Simulation summary

Formula, Symmetry, System, Functional, Remark, Result
gas-phase reaction ReCl4 → ReCl3 + Cl, -, -, PBE0-D3(BJ), a ground state's spin is unsure, bond dissociation enthalpy at 298 K 313.9 kJ/mol; reaction entropy at 298 K and 1 bar 138 J/(mol K)
wurtzite AlN co-doped with Li (8.33% of cation sites) and Si (16.7% of cation sites), -, "fully relaxed, single Al36Si8Li4N48 SQS, single domain", HSE, the same calculation in r2SCAN+rVV10 missed its lab check, "piezoelectric constant d33 4.9 pm/V; piezoelectric constant d31 -2.0 pm/V; piezoelectric constant d15 -2.6 pm/V; piezoelectric constant d33,f of a clamped film (along c) 3.81 pm/V"
adsorbate-free Ru(0001), -, "reaction GaMe3 → GaMe2* + Me* (dissociative adsorption), periodic surface cell, 1.01 nm²", r2SCAN+rVV10, other bonds change too, zero-point correction to the reaction energy (from the separated reactants to the product) -0.02 eV
cubic diamond (carbon), -, "copper in an interstitial position, +1 charge state, 1 × 10²⁰ defects per cm³, excluding phonon scattering by free carriers", HSE06 (partly with r2SCAN force constants) + T-matrix and Boltzmann transport, "the same calculation in r2SCAN missed its lab check on dopants that give free carriers; may not be converged in the phonon mesh; from a small supercell, whose images affect the defect strongly", lattice thermal conductivity at 200 K 272 W/(m K); lattice thermal conductivity at 400 K 313 W/(m K); lattice thermal conductivity at 600 K 317 W/(m K)
bond scission in CHOH* yielding HCO* + H* on hexagonal MoSi2(10-11) terminated by Si atoms, -, -, optB88-vdW//rev-vdW-DF2, the same calculation in rev-vdW-DF2 missed its lab check, activation barrier from the adsorbed reactant 0.72 eV
4H-silicon carbide, "P63mc, no. 186", "chromium replacing silicon, 4H polytype, charge +1, spin 1/2, on the hexagonal site of Si, about C1 symmetry, nucleus: Si with 4 C at 1.88 to 1.90 Å, 3.1 Å from the atom with the most spin, mean of 2 alike", r2SCAN on HSE06 geometries, the isotropic part lacks core polarization, isotropic ²⁹Si hyperfine coupling a -33.3 MHz; axial ²⁹Si hyperfine coupling b (A∥ = a + 2b) -2.40 MHz
Ni/Si-terminated NiSi(111) with O in a subsurface interstitial position, -, "axes b < a < c, the most weakly bound atom of an adsorbed layer of 10.4 O atoms/nm² (8 per cell), with the others left on the surface, most stable site 2.15 to 4.3 Å deep", BEEF-vdW on rescaled rev-vdW-DF2 geometries, "the same calculation in rev-vdW-DF2 missed its lab check on pure metals; the layer reconstructs the surface, and other reconstructions may be lower", energy relative to O on the surface 2.44 eV
indium phosphide (InP), -, "cobalt replacing indium, charge state -1, 3 unpaired electrons", r²SCAN, -, distance from Co to P (the 4 nearest P) 2.33 Å; stretching force constant between Co and P (the 4 nearest P) 4.4 eV/Å²
surface step CH2C* + O* → CHC* + OH* on the (111) face of copper, -, -, optB88-vdW//rev-vdW-DF2, the same calculation in rev-vdW-DF2 missed its lab check, activation barrier from the separately adsorbed reactants 0.79 eV
amorphous SiO2 with 4.1 OH/nm², -, "reaction Ru(PhEt)(Et-chd) → Ru(PhEt)* + Et-chd (Ru(PhEt)(Et-chd) = (1-ethyl-1,4-cyclohexadiene)(ethylbenzene)ruthenium) at a full inhibitor layer of trimethoxy(propyl)silane (bound by Si(nPr)(OMe)3 + H* → SiC5H13O2* + CH4O; 2.8 per nm²), less one molecule per cell,, 1.45 nm² surface unit cell, gas-phase pressure of 10 Pa", transition-state theory on r2SCAN+rVV10, not checked against measurements; no saddle was found; one patch of a glass that a learned potential made; the products lie above the transition state; the slab has a lower form; with estimated vibrations, "log10 of the net rate per site in s⁻¹, ignoring competing reactions (150 °C) -28.9; log10 of the net rate per site in s⁻¹, ignoring competing reactions (250 °C) -22.6; log10 of the net rate per site in s⁻¹, ignoring competing reactions (350 °C) -18.3"
clean (111) surface of iridium, -, "Ti atom (bonded to 4 F, and to Ir of the surface) of intact adsorbed TiF4, θ = 0.98 nm⁻²", r2SCAN ΔSCF on r2SCAN+rVV10 geometries, not checked against measurements; less sure for a transition metal in a compound, "core-level Ti 2p3/2 binding-energy shift (relative to Ti bonded to 4 F in gaseous TiF4, after adding the adsorbate-free surface's work function) -5.71 eV; initial-state part of the Ti 2p3/2 shift (relative to Ti bonded to 4 F in gaseous TiF4, after adding the adsorbate-free surface's work function) -1.11 eV; final-state (screening) part of the Ti 2p3/2 shift (relative to Ti bonded to 4 F in gaseous TiF4, after adding the adsorbate-free surface's work function) -4.60 eV"
gas-phase dissociative electron attachment e⁻ + GaMe2(SiMe3) → GaMe(SiMe3)⁻ + CH3, -, -, ωB97M-V//ωB97X-D3(BJ), not checked against measurements, thermochemical threshold energy at 0 K 2.02 eV
low-density amorphous InGaZnO4 (5.24 g/cm³), -, "O atom (bonded to 2 In, 1 Ga and 1 Zn; 3.81 Å from the defect) at an O vacancy (charge +2; the missing O was bonded to 2 In and 2 Zn; nearest metals In at 2.4 Å, Zn at 2.4 Å, Zn at 2.5 Å, In at 2.7 Å and Ga at 3.4 Å)", r²SCAN, "not checked against measurements; a learned potential made the glass; without the cell's charged background, about 0.2 eV higher per unit of positive charge; with the core hole its sign may differ", initial-state O 1s binding-energy shift (relative to its element's mean in the defect-free film) -0.05 eV; initial-state O 1s binding-energy shift (relative to the same atom without the defect) 0.20 eV
polar Pca2₁ Hf0.5Zr0.5O2 with cation-site fractions of 12.5% Al and 6.25% W, -, "fully relaxed, single Hf13Zr13Al4W2O64 SQS", DFT-LDA, not checked against measurements, mean optical permittivity 5.36
the reaction CH3C* → CH3* + C* on Si-terminated Mo3Si(110), -, -, harmonic transition-state theory on r2SCAN+rVV10//rev-vdW-DF2, the same calculation in rev-vdW-DF2 missed its lab check on barriers, "log10 of the forward rate constant in s⁻¹ (200 °C) -6.9; log10 of the forward rate constant in s⁻¹ (300 °C) -3.5; log10 of the forward rate constant in s⁻¹ (400 °C) -1.0; log10 of the backward rate constant in s⁻¹ (300 °C, per site at unit coverages) 2.1"
wurtzite AlN with Si replacing Al at the 180° domain wall on (21-30), -, "wall: IDB*, kink spacing: 2½ cells, step: motion of these kinks, biaxial strain normal to polar axis: +2%, defect charge: +1, wall area per defect: 82 Å²", HSE06 on r2SCAN+rVV10 geometries, not checked against measurements, barrier for the same area of wall without the defect 0.824 eV
the second transition state in the aqueous cleavage of the Si-O bond of SiF3-OSiH3 (a cluster model of SiO2) by water (helped by H2PO4⁻), -, "3 further explicit waters, etchant at 1 mol/L, associative path; at this point: 2 H transfers", B3LYP-D4/C-PCM, -, Si-O distance (bond to the leaving group) 1.647 Å; magnitude of the imaginary frequency 456 cm-1
single Ag adatom on the bare Ti termination of TiN(111), -, -, rev-vdW-DF2, the same calculation in r2SCAN+rVV10 missed its lab check on barriers; the program warned about an electronic state, hopping diffusion barrier in the easiest direction 0.082 eV
"(010) surface of fluorinated β-Ga2O3, 11.6 F atoms/nm²", -, "reaction Ga* + 3 F* + Sn(acac)2(g) → Ga vacancy + GaF2(acac)(g) + SnF(acac)(g) at a top Ga atom (originally bonded to 3 F and 2 O), 1.37 nm^2 surface supercell", HSE06-D3(BJ)//r2SCAN+rVV10, "r2SCAN+rVV10 missed its lab check on which materials etch; the surface is metastable, as it has a lower form", overall reaction energy per atom removed 3.05 eV
SiCl adsorbed on Si-precovered Mo(110) with 14.3 Si atoms per nm², -, cell cross-section 1.12 nm^2, r2SCAN+rVV10//rev-vdW-DF2, the same calculation in rev-vdW-DF2 missed its lab check on clean surfaces, "formation energy (against SiH4(g), HCl(g) and H2(g)) -1.29 eV"
clean (110) surface of tungsten, -, "C atom (in C6H15O3Si; bonded to 3 H and C; one of 3 alike) of reacted Si(OEt)4 (split into C6H15O3Si (on W) and C2H5O (on W)), θ = 0.88 nm⁻²", RPBE ΔSCF on r2SCAN+rVV10 geometries, "its lab check passed, but had no case like this; other products may be lower", "core-level C 1s binding energy (from the Fermi level, calibrated to one measured line) 284.94 eV"
trigonal tellurium, "P3121, no. 152", "tungsten in an interstitial position, growth conditions chosen to minimise the dopant's formation energy, W chemical potential -0.34 eV referenced to the element", r2SCAN+rVV10 with HSE06 band edges, an unsure finite-size correction; a lower state may be missing; not checked against measurements, formation energy with Fermi level at valence band top (charge +3) 2.44 eV; formation energy with Fermi level at valence band top (charge +2) 2.58 eV; formation energy with Fermi level at valence band top (charge +1) 2.84 eV; formation energy with Fermi level at valence band top (charge 0) 3.20 eV; formation energy with Fermi level at valence band top (charge -1) 3.80 eV; formation energy with Fermi level in mid gap 3.15 eV
bare monoclinic ZrO2(-111), -, "ordered monolayer of the phosphonic acid C12H27O3P (R-PO(OH)2 → RPO3H* + H*, R = dodecyl, H* on a surface anion)", rev-vdW-DF2, "this kind of calculation missed its lab check; at one density or more, a proton has passed between the heads, so the equation gives their average form; at one density or more, protons moved, so the layer isn't quite the equation's product", packing density with the lowest energy per molecule (out of 2.25 and 4.51) 2.25 molecules/nm²
amorphous Al2O3 with 7.2 OH/nm², -, "reaction benzotriazole → C6H4N3* + H* (by N-H scission), simulation cell cross-section 1.11 nm²", rev-vdW-DF2//r2SCAN+rVV10, r2SCAN+rVV10 missed its lab check on barriers; a higher saddle may lie on the way; includes a surface proton's move; one patch of a glass that a learned potential made; other bonds change too; the slab has a lower form, activation barrier (from the adsorbed state) 0.63 eV
the gas-phase ion-pair formation e⁻ + ICl → I⁺ + Cl⁻ + e⁻, -, -, PBE0-D3(BJ)//ωB97X-D3(BJ), not checked against measurements, thermochemical threshold energy at 0 K 8.97 eV
gas-phase reaction HN(CH3)2 + SiCl(OSiH3)3 → HCl + Si(OSiH3)3(N(CH3)2), -, second reactant: a molecular model of a chloride; surface modeled: silica, ωB97M-V//ωB97X-D3(BJ), not checked against measurements, "transition-state enthalpy at 298 K (relative to the separated reactants, singlet path, step 1 of 2) -1.6 kJ/mol"
gas-phase dissociation Mo(NtBu)2(NH2)⁺ → Mo(NtBu)(NH2)⁺ + NtBu, -, -, ωB97M-V//ωB97X-D3(BJ), not checked against measurements, dissociation energy at 0 K 4.51 eV
reaction Co(Me-amd)2(g) → Co(s) + 2 CH3NC(CH3)NCH2(g) + H2(g), -, "Me-amd: N,N'-dimethylacetamidinate", RPBE//rev-vdW-DF2, "this method missed its lab check, putting depositions too far uphill", electronic reaction energy 1.32 eV; reaction free energy with each gas at 1 bar (200 °C) -0.25 eV; reaction free energy with each gas at 1 bar (300 °C) -0.51 eV; reaction free energy with each gas at 1 bar (400 °C) -0.77 eV
polar Pca2₁ Hf0.5Zr0.5O2 with cation-site fractions of 12.5% Gd and 12.5% Ta, -, "zero stress, single Hf12Zr12Gd4Ta4O64 SQS, single domain, axis 1 ∥ long axis, axis 3 ∥ P (fluorite reference)", HSE, not checked against measurements, elastic constant C44 86 GPa; elastic constant C55 69 GPa; elastic constant C66 114 GPa
O vacancy with added S near the amorphous HfO2/amorphous InGaZn4O7 interface, -, 0.6 Å into the a-InGaZn4O7 from interface 1, HISS, one site in one model; a nearby site is lower; a lower state of another sort isn't counted; includes a wider rearrangement of the stack; a lower structure may be missing; not checked against measurements, "passivation reaction energy (negative if exothermic) exchanging atoms with orthorhombic S8 (Fermi level at mid-gap of amorphous InGaZn4O7) -1.80 eV; passivation reaction energy (negative if exothermic) from H2S, releasing H2 (Fermi level at mid-gap of amorphous InGaZn4O7) -1.31 eV"
dissociation of N(CH3)2* into CH3NCH2* and H* on the Si-terminated HfSi(210) surface (lattice parameters b < c < a), -, -, rev-vdW-DF2, -, C-H distance in the transition state (breaking bond) 1.74 Å; magnitude of the transition state's imaginary frequency (rigid slab) 625 cm-1; net Bader charge on the adsorbate in the transition state -0.72 e; zero-point correction to the forward barrier -0.17 eV
wurtzite GaN with 25% Lu on the cation sublattice, -, "fully relaxed, single Ga36Lu12N48 SQS", GGA-PBEsol, not checked against measurements, electromechanical coupling kt² 7.2 %